First-principles data

According to r²SCAN+rVV10, TaWSi$_4$ (tantalum tungsten silicide) (space group #65) has a density of states within about 0.2 eV of the Fermi level of 0.226 states/eV per atom.
At the rev-vdW-DF2 level, Nb$_2$Zr$_2$TiN$_5$ (niobium zirconium titanium nitride) (space group #166) (remark: doubtful: the k-mesh, or the interpolation on it, may be too coarse) shows a density of states within about 0.2 eV of the Fermi level of 0.360 states/eV per atom.